Crystal	Symmetry	System	Theory	Remark	Result
Se_ad on free-standing ML GaSe	-	-	r2SCAN+rVV10	the same atoms are lower as another defect; not checked against measurements	energy of formation when neutral, from solid selenium 1.58 eV; E^f(q = 0) at the Ga-rich limit 2.84 eV; E^f(q = 0) at the Se-rich limit 1.58 eV
Ru(C2H5)(CO)2* fragmentation step giving Ru(CO)2* + C2H5* on an Ru(10-11) slab	-	-	harmonic transition-state theory on RPBE//rev-vdW-DF2	the barrier may be far too high, as the path may not begin at the reactant's lowest pose	log10 k_fwd (s⁻¹) at 200 °C 8.4; log10 k_fwd (s⁻¹) at 300 °C 9.3; log10 k_fwd (s⁻¹) at 400 °C 10.0; 300 °C reverse rate constant per site at unit coverages, log10(k/s⁻¹) 8.6
the reaction Al(CH3)2F* → Al(CH3)2* + F* on W(110)	-	-	harmonic transition-state theory on RPBE//rev-vdW-DF2	a bond is so stretched that an adsorbate may be little more than its pieces	log10 k_fwd (s⁻¹) at 200 °C 8.8; log10 k_fwd (s⁻¹) at 300 °C 9.8; log10 k_fwd (s⁻¹) at 400 °C 10.4
Cu(111) with no preadsorbed species	-	band of the symmetric Hf-Cl stretch of Cl bonded to Hf (one mode per cell) at the reacting site after the step HfCl4 → HfCl3* + Cl*, 0.9 nm² per periodic cell	DFT (PBEsol)	the product may have lower forms	mean bond length ⟨r⟩ of the stretching bonds 2.320 angstrom
V	Im-3m, #229	H_i diffusion, highest saddle point along the three-dimensional migration path, H with 5 V in its first coordination shell	r2SCAN meta-GGA	run without spin, though r2SCAN would give the crystal moments	q_Bader(H) -0.71 e; H Bader volume 4.4 Å^3
the reaction Hf(NH)I2* → HfI2* + NH* on Hf/N-terminated HfN(100)	-	-	harmonic transition-state theory on r2SCAN+rVV10//rev-vdW-DF2	the same calculation in rev-vdW-DF2 missed its lab check on barriers; the program warned about an electronic state	log10 k_fwd (s⁻¹) at 200 °C -11.6; log10 k_fwd (s⁻¹) at 300 °C -7.3; log10 k_fwd (s⁻¹) at 400 °C -4.2; 300 °C reverse rate constant per site at unit coverages, log10(k/s⁻¹) 7.2
OH-terminated amorphous SiO2 (4.1 OH nm⁻²)	-	reaction O-H* + Ru(dmpd)2 → O-Ru(dmpd)* + Hdmpd (Ru(dmpd)2 = bis(2,4-dimethylpentadienyl)ruthenium) at a full inhibitor layer of (dimethylamino)trimethylsilane (bound by SiMe3(NMe2) + H* → SiC3H9* + C2H7N; 2.8 per nm²), in-plane cell area 1.45 nm²	ωB97M-V//r2SCAN+rVV10	not checked against measurements; from a constrained structure, not a true saddle; one patch of a glass that a learned potential made; the slab has a lower form	E_TS relative to the separated reactants 2.39 eV; energy barrier with respect to the adsorbed state 3.10 eV; ΔE‡ shift of the TS level by the inhibitor (inhibited − uninhibited, best site on each) 2.26 eV
GaAl7N8	Cm	interstitial Ta, an ordered alloy	HSE06 hybrid DFT	a lower state may be missing; a charge may not be stable; this method missed its lab check on levels	no-phonon line energy for hole trapping by the defect in charge state +2 2.96 eV; d_FC (hole capture, initial charge state +2) 0.64 eV; mean phonon energy E_ph for capture of a hole by the +2 charge state 82 meV; lower limit on the Huang–Rhys factor for hole capture by a center of charge +2 7.8; ΔE_b (classical, nonradiative hole capture, q = +2) 2.09 eV; vertical emission energy for radiative hole capture by the +2 state 2.32 eV
the aqueous cleavage of the Si-O bond of Si(NHSiH3)(OSiH3)(OH)-OSiH3 (a cluster model of silicon oxynitride) by HF	-	3 further explicit waters, etchant at 1 mol/L, associative path	ωB97M-V/SMD//B3LYP-D4	this method missed its lab check; in ωB97M-V/SMD it lies below a neighboring minimum, so is no barrier from that side	G(TS2) − G(separated reactants) for H transfer at 25 °C 40.9 kJ/mol; relative Gibbs energy of TS3 (Si-O scission, 25 °C, separated reactants = 0) 40.0 kJ/mol
OH-terminated amorphous HfO2 (6.7 OH nm⁻²)	-	reaction O-H* + Hf(MeCp)2Me(OMe) → O-Hf(MeCp)2Me* + MeOH (Hf(MeCp)2Me(OMe) = methoxo(methyl)bis(methylcyclopentadienyl)hafnium) at a full inhibitor layer of butanethiol (bound by BuSH + OH* → C4H9S* + H2O; 3.3 per nm²), in-plane cell area 1.19 nm²	rev-vdW-DF2//r2SCAN+rVV10	not checked against measurements; a surface atom is drawn up, over an unknown barrier; one patch of a glass that a learned potential made; other bonds change too; the separated products may be too high	reaction energy from the separated reactants to the separated products 0.77 eV
amorphous oxide with a metal composition of In:Ga:Zn = 10:1:1	-	In atom (neighbours O at 2.00, 2.06, 2.11 and 2.23 Å; nearest metal In at 3.28 Å; 2.29 Å from the defect) at an O vacancy (charge +2; the missing O was bonded to 4 In; nearest metals In at 2.1 Å, In at 2.3 Å, In at 2.7 Å, In at 2.9 Å and In at 3.2 Å)	LAK ΔSCF on r2SCAN geometries	not checked against measurements; a learned potential made the glass; without the cell's charged background, about 0.2 eV higher per unit of positive charge	ΔBE(In 3d) relative to the In mean in the defect-free film 0.59 eV
Si dangling bond (backed by two Ge and one Si) with P in place of the Si near the interface of HfO2/SiO2 on Si0.75Ge0.25(001) strained to Si	-	d = 0.6 Å from interface 4 into Si0.75Ge0.25, lower Si0.75Ge0.25(001)/SiO2 interface	HSE06 hybrid DFT	one site in one model; not checked against measurements	passivation reaction energy (negative if exothermic) exchanging atoms with black P and Si (Fermi level at mid-gap of Si0.75Ge0.25) -1.48 eV
N + Na system (two neutral atoms in free space)	-	most stable electronic state found, plus sign indicates excess positive charge on the Na side	scalar-relativistic r2SCAN	-	electric dipole moment μ(r = 0.07 Å) -0.48 D; electric dipole moment μ(r = 0.1 Å) -0.79 D; electric dipole moment μ(r = 0.125 Å) -0.99 D; electric dipole moment μ(r = 0.15 Å) -1.15 D; electric dipole moment μ(r = 0.2 Å) -1.30 D; electric dipole moment μ(r = 0.25 Å) -2.11 D
gas-phase silylation reaction NbBr5 + Si2H6 → Nb(SiH3)Br4 + SiH3Br	-	-	ωB97X-D3(BJ)	-	d(Nb-Br) for the reacting bond of reactant 1 2.45 angstrom; MBO of the reacting Nb–Br bond in reactant 1 1.16; Hirshfeld atomic charge on niobium in reactant 1 0.61 e; interatomic distance of the second reactant's Si–Si bond involved in the reaction 2.33 angstrom; MBO of the reacting Si–Si bond in reactant 2 0.95; Hirshfeld atomic charge of Si at the reaction center in reactant 2 0.2 e
a-InGaZnO4 (cooling rate 3 K/ps)	-	Ga atom (neighbours O at 1.87, 1.93, 1.98, 1.99 and 2.07 Å; nearest metal Ga at 2.90 Å), quenched sample no. 4, free of defects	r2SCAN ΔSCF	not checked against measurements; a learned potential made the glass	ΔBE(Ga 2p) relative to the Ga mean in the defect-free film 0.39 eV
the gas-phase reaction Nb(NtBu)(OiPr)3 → Nb(NtBu)H(OiPr)2 + Me2CO	-	-	PBE0-D3(BJ)	not checked against measurements	reaction enthalpy at 298 K 199.9 kJ/mol; ΔS(298 K, 1 bar) for the reaction 207 J/(mol K)
H_i defect in amorphous In-Ga-Zn oxide, cation ratio In:Ga:Zn = 3:1:2	-	independent structural model 3 with 168 atoms	r2SCAN meta-GGA	a learned potential made the glass; not checked against measurements; the RPA puts such levels lower in energy	E_c − E(+1/-1) between the ground-state sites of the two charge states (q = -1: hydride only) -1.11 eV
gaseous Te(OEt)2	-	name: diethoxotellurium	PBE0-D3(BJ)//ωB97X-D3(BJ)	not checked against measurements	vertical IE 8.03 eV; AIE 7.65 eV; electron affinity E(optimized neutral) − E(optimized anion) 1.24 eV; vertical detachment energy of the anion 2.70 eV
clean amorphous Al2O3	-	reaction [C4H12NSi]* + Hf(NMe2)4 → NMe2* + [C4H12NSi]Hf(NMe2)3* (Hf(NMe2)4 = tetrakis(dimethylamido)hafnium) at a full inhibitor layer of (dimethylamino)trimethylsilane (bound by SiMe3(NMe2) → SiC4H12N* + CH3*; 0.9 per nm²), 1.11 nm² periodic slab, gas held at 10 Pa	transition-state theory on ωB97M-V//r2SCAN+rVV10	not checked against measurements; a higher saddle may lie on the way; an unconfirmed saddle; one patch of a glass that a learned potential made; with estimated vibrations	E_a(from adsorbed state, 250 °C) in the Arrhenius rate law 1.11 eV; log10(k/s⁻¹) from the adsorbed state at 250 °C 0.0; log10 of the rate constant of the reverse reaction in s⁻¹ at 250 °C 1.4; log10 of the one-way (forward) rate per site in s⁻¹ at 250 °C, with no reverse reaction -4.1
ZnCl2 (bulk)	Pna21	etch reaction ZnCl2(s) + N2H4(g) → ZnCl2(N2H4)(g)	rev-vdW-DF2//r2SCAN+rVV10	only r2SCAN+rVV10 has a lab check's verdict	overall reaction energy, normalized per atom removed 0.39 eV
amorphous Ga-Zn oxide (Ga:Zn = 1:2)	-	interstitial H (charge 0; as H on metal; nearest metals Zn at 1.9 Å, Zn at 1.9 Å, Zn at 2.8 Å, Ga at 2.9 Å and Ga at 3.4 Å)	HSE06 on r2SCAN geometries	not checked against measurements; a learned potential made the glass; the structure isn't a minimum in HSE06; this form is never the stable one in HSE06	overall ESR hyperfine broadening from In, Ga and H nuclei (standard deviation σ) 17.9 mT; second-moment width √M_2 of the full In, Ga and H ESR hyperfine envelope omitting the nucleus with the largest share of M_2 0.7 mT; spin PR (fraction of the ~160-atom supercell) 0.032
SiC	P63mc, #186	substitutional Ni on the Si site at the Si-core 90° Shockley partial in the basal plane, 4H polytype, Burgers vector 1/3⟨1-100⟩, line along ⟨11-20⟩, glide plane (0001), core structure: glide set, with the double-period reconstruction, one defect per 12.3 Å of line	HSE06 on r2SCAN geometries	the same calculation in r2SCAN missed its lab check in Si	binding energy to the dislocation (positive = attractive) at a Fermi level 0.6 eV above the VBM 3.30 eV; binding energy to the dislocation (positive = attractive) at a Fermi level 2.91 eV above the VBM 1.31 eV
(103)[010] symmetric tilt grain boundary in θ-CuAl2	-	-	DFT (PBEsol)	not checked against measurements; sensitive to the k-points	γ_GB 0.444 J/m^2
tetragonal (P42/nmc) ZrO2 with Sr on 3.12% of the cation sites and Ta on 6.25% of the cation sites	-	stress-free, one quasi-random Zr29Ta2SrO64 cell	DFT (PBEsol)	not checked against measurements	shortest pseudocubic lattice parameter 5.076 angstrom; length of the middle pseudocubic axis 5.091 angstrom; longest pseudocubic lattice parameter 5.186 angstrom
amorphous oxide with a metal composition of In:Ga:Zn = 1:3:2	-	Ga atom (bonded to 5 O; to 4 O without the defect; 3.46 Å from the defect) at an O vacancy (charge +2; the missing O was bonded to 1 In and 2 Ga; nearest metals Ga at 2.2 Å, In at 2.6 Å, Ga at 3.0 Å, Zn at 3.4 Å and In at 3.5 Å)	LAK on r2SCAN geometries	such values missed their lab check; a learned potential made the glass; includes a lasting rearrangement of the glass	⁷¹Ga quadrupolar coupling constant C_Q 12.5 MHz
amorphous solid Zr4Al3	-	quenched from the melt	r2SCAN on PBEsol geometries	a learned potential made the glass	electronic density of states at the Fermi energy 0.75 states/(eV atom); energy above the P6/mmm crystal 0.233 eV/atom
CH3CH2CH3* dissociation to CH3CH2CH2* + H* at the (211) surface of iridium	-	-	RPBE//rev-vdW-DF2	not checked against measurements	ΔE_r (each adsorbed species calculated separately) -0.55 eV
amorphous Ga-Zn oxide (Ga:Zn = 1:1)	-	36 Ga atoms, defect-free, quenched sample 2	r2SCAN with semicore states	such values missed their lab check; a learned potential made the glass	⁷¹Ga C_Q magnitude averaged over all sites 18.4 MHz; average absolute nuclear quadrupole coupling constant (C_Q) of ⁷¹Ga for the 27 sites with 4-fold oxygen coordination 17.5 MHz; average absolute nuclear quadrupole coupling constant (C_Q) of ⁷¹Ga for the 9 sites with 5-fold oxygen coordination 21.2 MHz
an isolated pair of neutral Na and In atoms	-	lowest electronic state found, relative to the separate atoms	scalar-relativistic MP2	not checked against measurements	E_int at R = 0.5 Å 1051.2 eV; E_int at R = 0.6 Å 597.0 eV; E_int at R = 0.7 Å 362.8 eV; E_int at R = 0.8 Å 233.0 eV; E_int at R = 0.9 Å 152.2 eV; E_int at R = 1 Å 97.00 eV
reaction CH3* → CH2* + H* on Si-terminated ZrSi2(021) (axes c < a < b)	-	-	rev-vdW-DF2	-	length of the breaking C-H bond in the transition state 1.79 angstrom; magnitude of the imaginary frequency at the transition state in the rigid-slab approximation 892 cm^-1; net Bader charge of the adsorbate at the transition state -1.19 e; ΔE_ZPE‡ for the forward reaction -0.16 eV
self-trapped holes (a peroxide at charge +2) in amorphous In-Ga-Zn oxide (In:Ga:Zn = 1:1:4)	-	on atoms within a few Å of an O site at the top of the valence band, originally bonded to Zn at 1.86 Å, Zn at 1.89 Å, In at 1.97 Å	HSE06 (relaxed in HSE06)	a learned potential made the glass; not checked against measurements, and a related check on crystals missed; one site in one model	effective correlation energy U -0.33 eV
Ta6Ga5	P63/mmc, #194	r2SCAN-relaxed structure	HSE06 hybrid DFT	-	(ρ₀λ)_a, constant mean free path 23.7 ×10⁻¹⁶ Ω m²; (ρ₀λ)_c, constant mean free path 18.7 ×10⁻¹⁶ Ω m²; ρλ product (constant mean free path, from the direction-averaged conductivity) 21.8 ×10⁻¹⁶ Ω m²